Calculations on Mn incorporated on the W sublattice (Mn_W) in WMo₅Al₂ (P4̄m2, No. 115) (on 1 of 4 sublattice sites) with r2SCAN+rVV10 yield a near-Fermi-level density of states (DOS, window half-width ≈ 0.4 eV) of 0.453 states/eV per atom. With MS1, we obtain for the (001) surface of WPd₄ (I4/m, No. 87) (slab thickness = 9.6 Å) a calculated E_g of 0.00 eV. Calculations on a sheet of CoFCl with TASK yield a largest single-site spin moment (m_max) of 2.666 μ_B. Calculations on the (101) surface of Ca₃Mg₄ (I4/mmm, No. 139) (slab thickness = 11.1 Å) with WC (remark: doubtful: it includes the strain energy of another functional's geometry) yield a γ_surf of 0.85 J m⁻². With DFT-r2SCAN, we obtain for Ta₃NbPt₅ (Imm2, No. 44) an average distance from Nb to its 12 nearest neighbors of 2.873 Å. Calculations on Li incorporated on the Cu sublattice (Li_Cu) in Y₂CuTe (P2₁/m, No. 11) (on 1 of 8 sublattice sites) with BLYP yield a near-Fermi-level density of states (DOS, window half-width ≈ 0.4 eV) of 0.769 states/eV per atom. Calculations on Ti incorporated on the Ta sublattice (Ti_Ta) (site 2 of 3) in Ta₃Nb₂VC₆ (P3m1, No. 156) (on 1 of 12 sublattice sites) with DFT-PBEsol yield a near-Fermi-level density of states (DOS, window half-width ≈ 0.4 eV) of 0.367 states/eV per atom. Calculations on Cd3Hg3S4Te2 (P3m1) with r2SCAN+D4 yield a calculated HOMO-LUMO energy gap ΔE_HL of 0.000 eV. Calculations on Mn incorporated on the Ni sublattice (Mn_Ni) in LaNi₂Al₅ (Immm, No. 71) (on 1 of 8 sublattice sites) with DFT-r2SCAN yield an energy of substitution of 1.67 eV. With DFT-HSE06, we obtain for Ca₃MgNb₂N₆ (P1, No. 1) (remark: doubtful: it includes the strain energy of another functional's geometry) a heat of formation of -1.22 eV atom⁻¹. With DFT-r2SCAN, we obtain for the (110) surface of KBaSb (F-43m) (14.4 Å film) a conduction band minimum below the vacuum level of 1.99 eV. With DFT-PBEsol, we obtain for the (010) surface of SrYAgSTe2 (Cmcm) (14.3 Å film) a γ_surf of 0.60 J m⁻². With rev-vdW-DF2, we obtain for a sheet of BeTlSbCl6 (P3) (2 layers) a hole effective mass (harmonic mean over directions) of 5.614 mₑ. Calculations on FeCoPt₄Ni₃ (Cm, No. 8) with PBEsol+DMFT yield a calculated E_g of 0.00 eV. Calculations on Ag3SiTe4 (I-42m) with DFT-HSE06 yield a near-Fermi-level density of states (DOS, window half-width ≈ 0.4 eV) of 0.477 states/eV per atom. With DFT-r2SCAN, we obtain for Ba₄Cu₂O₄IClBr₂ (Amm2, No. 38) a V/N of 23.8 A^3/atom. Calculations on a neutral vacancy on the Ag sublattice (V_Ag) in AgCuSbS₄ (Imma, No. 74) (vs. pure elements, 28 atoms/cell) with MACE-MPA-0 (machine-learned potential) yield a ΔE_f of 0.72 eV. Calculations on the (100) surface of stannite CFTS (slab thickness = 5.4 Å) with HSE03 (remark: not the ground state) yield a net spin moment of 0.50 μB per atom. With DFT-HSE06, we obtain for a neutral Sc antisite on the Pd site (Sc_Pd) in Sc₄PdAu₂Ga (R3̄m, No. 166) (vs. pure elements, 32 atoms/cell) (remark: doubtful: it includes the strain energy of another functional's geometry) a ΔE_f of 2.81 eV. Calculations on Ni10SnSiSe4 (Cmmm) with SevenNet-l3i5 (machine-learned potential) (remark: doubtful: it includes the strain energy of another functional's geometry) yield a ΔH_mix relative to Ni₅SnSe₂ (I4/mmm) and Ni₅SiSe₂ (I4/mmm) of 14.42 meV atom⁻¹. With PET-MAD-S 1.6 (machine-learned potential), we obtain for Pb₄Sn₄S₂TeSe₅ (Pm, No. 6) a shear modulus (VRH average) of 16.01 GPa, an isotropic Young's modulus in the Voigt–Reuss–Hill (VRH) scheme of 39.67 GPa, a max. Γ phonon freq. (computed cell) of 215.5 1/cm, a ΔH_mix relative to Pb₂Sn₂SSe₃ (R3̄m) and Pb₂Sn₂STe₃ (R3̄m) of 5.429 meV atom⁻¹, a Hill-averaged Poisson ratio of 0.239 and an aggregate compressional wave velocity V_P of 2.623 km/s. Calculations on Y2BiO2 (I4/mmm) with AM05 yield a near-Fermi-level density of states (DOS, window half-width ≈ 0.4 eV) of 0.126 states/eV per atom. Calculations on CsAu₂As (Cmcm, No. 63) with DFT-r2SCAN yield a heat of formation of -0.45 eV atom⁻¹. With DFT-PBEsol, we obtain for Pb substituting for Ga in LaCu2Ga3 (P6/mmm) (1 in 18) a near-Fermi-level density of states (DOS, window half-width ≈ 0.4 eV) of 0.340 states/eV per atom. With HSEsol, we obtain for Nb₆O (C2/m, No. 12) a near-Fermi-level density of states (DOS, window half-width ≈ 0.4 eV) of 0.506 states/eV per atom. Calculations on Cs₂Tl₃IBr₄ (Cm, No. 8) with PET-MAD-S 1.6+D3(BJ) (machine-learned potential) yield a polycrystalline transverse sound velocity of 0.822 km/s and a Debye temperature derived from elastic moduli of 79.57 K. With optB88-vdW, we obtain for a sheet of NaOsOCl₄ (C2/m, No. 12) (1L nanosheet) a near-Fermi-level density of states (DOS, window half-width ≈ 0.2 eV) of 0.820 states/eV per atom. Calculations on the (311) surface of Pd2P (Fm-3m) (8.5 Å film) with DFT-PBEsol yield an electron work function of 4.84 eV. With rVV10, we obtain for a sheet of TaPt₂SSe₅ (Cm, No. 8) (1L nanosheet) (remark: doubtful) an electron work function of 4.59 eV. Calculations on Al₂W₅ (R3̄m, No. 166) with HSEsol yield a near-Fermi-level density of states (DOS, window half-width ≈ 0.4 eV) of 0.513 states/eV per atom. With DFT-r2SCAN, we obtain for a neutral vacancy on the Zn sublattice (V_Zn) in Y₄ZnGa₃ (Pmm2, No. 25) (supercell of 32 atoms) a near-Fermi-level density of states (DOS, window half-width ≈ 0.4 eV) of 0.858 states/eV per atom. With DFT-r2SCAN, we obtain for the (112̄0) surface of potassium hexafluorophosphate (R3̄, No. 148) (slab thickness = 11.0 Å) an average nearest-neighbour interatomic distance of 1.764 Å, a separation of the film's two opposite outermost atomic planes of 9.661 Å and a shortest nearest-neighbor distance of 1.601 Å.